{"compound": "AgCNS", "space_group": "Pnnm", "method": "DFT (r2SCAN)", "calculated lowest direct band-gap energy E_dir [eV]": 2.741}
{"compound": "BaPdInGa", "space_group": "R3m", "method": "hybrid DFT (HSE06)", "Debye temperature from elastic constants [K]": 197.0}